Simulation summary

* hexagonal ordered Ba0.5Sr0.5 (P6_3/mmc): PBEsol (remark: doubtful: two programs disagree under PBEsol) λe-ph 0.200
* ZrTiAu (Imma): r2SCAN (remark: doubtful) λe-ph 1.177, mean free path of electrons at 300 K 1.101 nm